Computed values

At the r²SCAN level, Sc$_{3}$CuN [Cmcm, orthorhombic] shows a per-atom electron population of the occupied Sc(3d) states of 1.8, a mean energy of the filled scandium 3d states measured from the Fermi level of -1.88 eV, a per-atom electron population of the occupied Cu(3d) states of 9.7, a mean energy of the filled copper 3d states measured from the Fermi level of -3.24 eV, a per-atom electron population of the occupied N(2p) states of 4.3 and a mean energy of the filled nitrogen 2p states measured from the Fermi level of -3.97 eV.
At the r²SCAN level, Au$_{2}$In$_{3}$Ga$_{9}$ [Immm, orthorhombic] shows a per-atom electron population of the occupied Ga(4s) states of 1.2, a mean energy of the filled gallium 4s states measured from the Fermi level of -5.99 eV, a per-atom electron population of the occupied Ga(4p) states of 2.0 and a mean energy of the filled gallium 4p states measured from the Fermi level of -3.98 eV.
At the r²SCAN level, Ba$_{3}$Ag$_{2}$Al$_{7}$ [R$\bar{3}$m, rhombohedral] shows a per-atom electron population of the occupied Ba(5p) states of 5.9, a mean energy of the filled barium 5p states measured from the Fermi level of -13.43 eV, a per-atom electron population of the occupied Ag(4d) states of 9.8, a mean energy of the filled silver 4d states measured from the Fermi level of -5.36 eV, a per-atom electron population of the occupied Al(3p) states of 2.5 and a mean energy of the filled aluminum 3p states measured from the Fermi level of -2.45 eV.
At the r²SCAN level, Ni3InGe2 [P6/mmm] shows a per-atom electron population of the occupied Ni(3d) states of 8.9, a mean energy of the filled nickel 3d states measured from the Fermi level of -2.43 eV, a per-atom electron population of the occupied In(5s) states of 1.4, a mean energy of the filled indium 5s states measured from the Fermi level of -6.15 eV, a per-atom electron population of the occupied In(5p) states of 2.0 and a mean energy of the filled indium 5p states measured from the Fermi level of -3.93 eV.
At the r²SCAN+rVV10 level, CsAgHg$_{2}$Cl$_{6}$ [C2/c, monoclinic] shows a per-atom electron population of the occupied Cl(3p) states of 5.6 and a centroid of the occupied Cl 3p PDOS (E$_{VBM}$ = 0) of -2.20 eV.
According to r²SCAN+U, Sr$_{8}$MgMn$_{6}$O$_{20}$ [P1, triclinic] has a per-atom electron population of the occupied Mn(3d) states of 4.9, a centroid of the occupied Mn 3d PDOS (E$_{VBM}$ = 0) of -4.06 eV, a per-atom electron population of the occupied O(2p) states of 5.2 and a centroid of the occupied O 2p PDOS (E$_{VBM}$ = 0) of -2.79 eV.
According to r²SCAN, TaNbW$_{4}$Mo$_{2}$ [P$\bar{4}$m2, tetragonal] has a per-atom electron population of the occupied Ta(5d) states of 4.0, a mean energy of the filled tantalum 5d states measured from the Fermi level of -2.49 eV, a per-atom electron population of the occupied Nb(4d) states of 4.2, a mean energy of the filled niobium 4d states measured from the Fermi level of -2.47 eV, a per-atom electron population of the occupied W(5d) states of 4.9 and a mean energy of the filled tungsten 5d states measured from the Fermi level of -2.59 eV.
According to r²SCAN+rVV10, Bi$_{2}$Sb$_{2}$Te$_{3}$Se$_{3}$ [R3m, rhombohedral] has a per-atom electron population of the occupied Bi(6s) states of 2.0, a centroid of the occupied Bi 6s PDOS (E$_{VBM}$ = 0) of -10.76 eV, a per-atom electron population of the occupied Bi(6p) states of 2.4, a per-atom electron population of the occupied Sb(5s) states of 1.9, a centroid of the occupied Sb 5s PDOS (E$_{VBM}$ = 0) of -8.78 eV and a per-atom electron population of the occupied Sb(5p) states of 2.6.
At the r²SCAN level, FeNi$_{5}$Zn$_{4}$ [P4/mmm, tetragonal] shows a per-atom electron population of the occupied Fe(3d) states of 6.6, a mean energy of the filled iron 3d states measured from the Fermi level of -3.61 eV, a per-atom electron population of the occupied Ni(3d) states of 9.0, a mean energy of the filled nickel 3d states measured from the Fermi level of -1.97 eV, a per-atom electron population of the occupied Zn(3d) states of 10 and a mean energy of the filled zinc 3d states measured from the Fermi level of -7.46 eV.
According to r²SCAN, Tl$_{2}$Ta$_{2}$O$_{7}$ [Fd$\bar{3}$m, cubic] has a per-atom electron population of the occupied Tl(6s) states of 1.3, a mean energy of the filled thallium 6s states measured from the Fermi level of -4.94 eV, a per-atom electron population of the occupied Tl(6p) states of 0.6, a mean energy of the filled thallium 6p states measured from the Fermi level of -4.89 eV, a per-atom electron population of the occupied Ta(5d) states of 2.3 and a mean energy of the filled tantalum 5d states measured from the Fermi level of -5.83 eV.
According to r²SCAN, La7Ru4C9 [C2/m] has a per-atom electron population of the occupied C(2p) states of 3.1 and a mean energy of the filled carbon 2p states measured from the Fermi level of -4.02 eV.
At the r²SCAN level, Ca$_{5}$Ga$_{2}$Al$_{3}$Sn [P$\bar{6}$m2, hexagonal] shows a per-atom electron population of the occupied Sn(5s) states of 1.7, a mean energy of the filled tin 5s states measured from the Fermi level of -6.96 eV, a per-atom electron population of the occupied Sn(5p) states of 4.2 and a mean energy of the filled tin 5p states measured from the Fermi level of -1.48 eV.
At the r²SCAN level, Ta$_{4}$W$_{3}$Fe [Pmmm, orthorhombic] shows a per-atom electron population of the occupied Ta(5d) states of 4.0, a mean energy of the filled tantalum 5d states measured from the Fermi level of -2.37 eV, a per-atom electron population of the occupied W(5d) states of 5.0, a mean energy of the filled tungsten 5d states measured from the Fermi level of -2.21 eV, a per-atom electron population of the occupied Fe(3d) states of 6.8 and a mean energy of the filled iron 3d states measured from the Fermi level of -2.00 eV.
According to r²SCAN, CsSi [I4$_{1}$/acd, tetragonal] has a per-atom electron population of the occupied Cs(5p) states of 5.9, a centroid of the occupied Cs 5p PDOS (E$_{VBM}$ = 0) of -9.69 eV, a per-atom electron population of the occupied Si(3p) states of 3.1 and a centroid of the occupied Si 3p PDOS (E$_{VBM}$ = 0) of -1.51 eV.
According to r²SCAN, Pb$_{12}$Ta$_{9}$O$_{20}$F$_{29}$ [I4/m, tetragonal] has a per-atom electron population of the occupied O(2p) states of 4.9, a centroid of the occupied O 2p PDOS (E$_{VBM}$ = 0) of -2.37 eV, a per-atom electron population of the occupied F(2p) states of 5.6 and a centroid of the occupied F 2p PDOS (E$_{VBM}$ = 0) of -3.40 eV.
At the r²SCAN+rVV10 level, CsTl$_{2}$LaI$_{6}$ [R3, rhombohedral] shows a per-atom electron population of the occupied La(4f) states of 0.2, a centroid of the occupied La 4f PDOS (E$_{VBM}$ = 0) of -1.09 eV, a per-atom electron population of the occupied I(5p) states of 5.4 and a centroid of the occupied I 5p PDOS (E$_{VBM}$ = 0) of -1.47 eV.
At the r²SCAN level, ThPN$_{3}$ [Cmcm, orthorhombic] shows a per-atom electron population of the occupied Th(6d) states of 1.6, a centroid of the occupied Th 6d PDOS (E$_{VBM}$ = 0) of -3.03 eV, a per-atom electron population of the occupied Th(5f) states of 0.6, a centroid of the occupied Th 5f PDOS (E$_{VBM}$ = 0) of -1.72 eV, a per-atom electron population of the occupied P(3p) states of 1.2 and a centroid of the occupied P 3p PDOS (E$_{VBM}$ = 0) of -5.81 eV.
According to r²SCAN, AgF2 [Cmce] has a per-atom electron population of the occupied Ag(4d) states of 9.3, a centroid of the occupied Ag 4d PDOS (E$_{VBM}$ = 0) of -2.49 eV, a per-atom electron population of the occupied F(2p) states of 5.6 and a centroid of the occupied F 2p PDOS (E$_{VBM}$ = 0) of -3.45 eV.
According to r²SCAN+U, Ba$_{3}$PbFe$_{2}$O$_{9}$ [P$\bar{3}$m1, trigonal] has a per-atom electron population of the occupied Fe(3d) states of 5.6, a mean energy of the filled iron 3d states measured from the Fermi level of -5.77 eV, a per-atom electron population of the occupied O(2p) states of 5.1 and a mean energy of the filled oxygen 2p states measured from the Fermi level of -1.99 eV.
At the r²SCAN level, BaPt$_{2}$GaGe [P4/nmm, tetragonal] shows a per-atom electron population of the occupied Ba(5p) states of 5.9, a mean energy of the filled barium 5p states measured from the Fermi level of -13.30 eV, a per-atom electron population of the occupied Pt(5d) states of 9.1, a mean energy of the filled platinum 5d states measured from the Fermi level of -3.46 eV, a per-atom electron population of the occupied Ga(4s) states of 1.4 and a mean energy of the filled gallium 4s states measured from the Fermi level of -6.29 eV.
At the r²SCAN level, LiScW$_{2}$O$_{8}$ [C2/c, monoclinic] shows a per-atom electron population of the occupied Sc(3d) states of 1.1, a centroid of the occupied Sc 3d PDOS (E$_{VBM}$ = 0) of -2.78 eV, a per-atom electron population of the occupied W(5d) states of 3.0, a centroid of the occupied W 5d PDOS (E$_{VBM}$ = 0) of -3.95 eV, a per-atom electron population of the occupied O(2p) states of 4.9 and a centroid of the occupied O 2p PDOS (E$_{VBM}$ = 0) of -2.19 eV.
According to r²SCAN+U, Sr$_{2}$FeWO$_{6}$ [P$\bar{1}$, triclinic] has a per-atom electron population of the occupied Fe(3d) states of 6.1, a centroid of the occupied Fe 3d PDOS (E$_{VBM}$ = 0) of -3.50 eV, a per-atom electron population of the occupied W(5d) states of 3.0, a centroid of the occupied W 5d PDOS (E$_{VBM}$ = 0) of -6.01 eV, a per-atom electron population of the occupied O(2p) states of 5.1 and a centroid of the occupied O 2p PDOS (E$_{VBM}$ = 0) of -4.04 eV.
At the r²SCAN level, HfRuRhZn [Pmmm] shows a per-atom electron population of the occupied Zn(3d) states of 9.9 and a mean energy of the filled zinc 3d states measured from the Fermi level of -6.80 eV.
According to r²SCAN+rVV10, Cs$_{2}$CaHgCl$_{6}$ [Fm$\bar{3}$m, cubic] has a per-atom electron population of the occupied Cs(5p) states of 6.0, a centroid of the occupied Cs 5p PDOS (E$_{VBM}$ = 0) of -6.02 eV, a per-atom electron population of the occupied Hg(5d) states of 10, a centroid of the occupied Hg 5d PDOS (E$_{VBM}$ = 0) of -4.93 eV, a per-atom electron population of the occupied Cl(3p) states of 5.7 and a centroid of the occupied Cl 3p PDOS (E$_{VBM}$ = 0) of -1.14 eV.